First-principles data

Hf3TiN4 in No. 2, Mo substitutional on Hf (site 2 of 2), under +1.5% of biaxial strain in the (010) plane ({110} on the underlying cubic axes), 1 in 12; r2SCAN (remark: doubtful: it includes the strain energy of another functional's geometry); substitution energy E_sub 3.1 eV